Simulation summary

formula & space group & system & theory & remark & result & observed \\
\hline
C8H4N2S2 & P21/c & - & SG4 & doubtful & mean electron mass 7.00 m_e & - \\
yttrium scandium indium nitride (YSc$_3$In$_2$N$_6$) & Amm2 & - & PET-OMAD-S (machine-learned potential) & - & volume 12.2 Å³/atom & - \\
NbW$_2$Mo$_4$ intermetallic & C2/m & +1.6% strain applied along the [001] axis & DFT (PBEsol) & doubtful & energy relative to the unstrained cell 3.543 meV/atom & - \\
K2NaLaF6 & I4/m & -0.75% biaxial strain in the (001) plane & HSE06 hybrid DFT & - & calculated band gap 8.22 eV & - \\
Cd$_3$Pb$_4$S$_3$Se$_4$ & R3m & - & DFT (PBEsol) & - & energy of formation -0.51 eV/atom & - \\
MAX-phase V$_2$GaC & - & ε$_{biax}$ = -1% in the (0001) plane & TASK & - & density of states within about 0.2 eV of the Fermi level 0.552 states/eV per atom & - \\
Sc$_4$Mn$_2$Fe$_2$Si$_3$Ge & Pm & ε$_{biax}$ = -3% in the (010) plane & r2SCAN meta-GGA & - & density of states within about 0.4 eV of the Fermi level 0.685 states/eV per atom; spin polarisation near the Fermi level -13.99 %; largest spin moment on one atom 3.412 μB; energy relative to the unstrained cell 16.49 meV/atom; mean in-plane stress, positive in tension -5.784 GPa & - \\
lanthanum copper gold germanide (LaCuAuGe$_2$) & I$\bar{4}$m2 & - & PET-OMAD-S (machine-learned potential) & - & energy of formation -0.61 eV/atom & - \\
SrZrO$_3$ (strontium zirconium oxide) & Cmcm & at a pressure of 5 GPa & r2SCAN meta-GGA & - & lattice constant a 8.093 Å; lattice constant b 8.208 Å; lattice constant c 8.165 Å; density 5.555 g/cm³; mean distance to the nearest neighbour 2.177 Å; shortest distance from Zr to its first shell of neighbours 2.079 Å & SrZrO3 (orthorhombic-I perovskite, Pnma) at ambient pressure: density = 5.46 g/cm³ (298 K, theoretical density) \\
BaB$_2$GeO$_6$ & R$\bar{3}$ & - & r2SCAN meta-GGA & - & bulk modulus 123 GPa & - \\
InYGa intermetallic & P$\bar{6}$2m & - & PET-MAD-S 1.6 (machine-learned potential) & - & elastic constant C44 33.05 GPa; Poisson's ratio (Hill average) 0.301; longitudinal speed of sound in a polycrystal 3.844 km/s; transverse speed of sound in a polycrystal 2.050 km/s; elastic Debye temperature 240.2 K & - \\
barium molybdenum selenide (BaMoSe$_3$) & P6$_3$/mmc & - & MACE-MPA-0 (machine-learned potential) & - & volume 25.4 Å³/atom & - \\
PoBiBr & P3m1 & +3% strain applied along the [11$\bar{2}$0] axis & HSE06+D3 & - & onset of strong absorption (10 per μm) 2.155 eV; reflectance at 589 nm 35.93 %; refractive index at 589 nm 3.945; extinction coefficient at 589 nm 0.421; refractive index at 193 nm 0.621; extinction coefficient at 193 nm 1.623 & - \\
KMg$_4$PAs$_2$ & P4/mmm & at a pressure of 2 GPa & TASK & - & mean electron mass 0.35 m_e & - \\
LaYAgAl intermetallic & P4mm & - & r2SCAN meta-GGA & - & lattice constant a 3.625 Å; lattice constant c 7.787 Å; density 5.885 g/cm³; mean distance to the nearest neighbour 3.134 Å & - \\
Ti3Pt4Bi4 & I-42m & -2% biaxial strain in the (100) plane & PET-OMAD-S (machine-learned potential) & - & energy relative to the unstrained cell 7.001 meV/atom; mean in-plane stress, positive in tension -2.460 GPa & - \\